DFT results

compound & system & functional & remark & valence band maximum of the slab's upper half relative to vacuum [eV] & CBM of the slab's upper half vs. vacuum [eV] \\
\hline
Si(110), each top Si atom capped by one H, after adsorption of 2.4 HF nm⁻² & simulation cell with a 1.25 nm² cross-section parallel to the surface & HSE06//r2SCAN+rVV10 & a rebuilt layer, which a real surface needn't reach; r2SCAN+rVV10 missed its lab check on level shifts & -5.60 & -3.87 \\
reconstruction of the clean β-phase Ga$_2$O$_3$ (010) face, with 2.9 O removed per nm² and 2 Cl put in place of each & simulation cell with a 1.37 nm² cross-section parallel to the surface & HSE06//r2SCAN+rVV10 & a rebuilt layer, which a real surface needn't reach & -8.06 & -3.78 \\
restructured amorphous InGaZnO$_4$ bearing OH groups, of which 0.9 per nm² have been replaced with chlorine & simulation cell with a 1.16 nm² cross-section parallel to the surface & r2SCAN+rVV10 & one patch of a glass that a learned potential made & -7.06 & -4.72 \\
initially clean Ge(100)-p(2×2) with buckled dimers after adsorption of 6.3 Br atoms per nm² & simulation cell with a 1.28 nm² cross-section parallel to the surface & r2SCAN+rVV10 & this method missed its lab check on level shifts & -6.04 & -4.77 \\
initially bare GaAs(110), after adsorbing 0.7 HF per nm² & 1.35 nm² cell & r2SCAN+rVV10 & this method missed its lab check on level shifts & -5.38 & -4.23 \\
Si0.5Ge0.5(100)-(2×1), with one Cl on each dimer atom, after adsorbing 1.6 O per nm² & 1.23 nm² cell & r2SCAN+rVV10 & a rebuilt layer, which a real surface needn't reach; one random arrangement of the alloy; this method missed its lab check on level shifts & -6.36 & -4.89 \\
initially unpassivated AlN(10$\bar{1}$0) with hydrogen adsorbed to an areal density of 6.5 atoms/nm² & simulation cell with a 0.93 nm² cross-section parallel to the surface & HSE06//r2SCAN+rVV10 & - & -6.88 & -2.37 \\
initially unpassivated InP(110) with chlorine adsorbed to an areal density of 16.3 atoms/nm² & simulation cell with a 1.47 nm² cross-section parallel to the surface & r2SCAN+rVV10 & a rebuilt layer, which a real surface needn't reach; this method missed its lab check on level shifts & -6.50 & -5.48 \\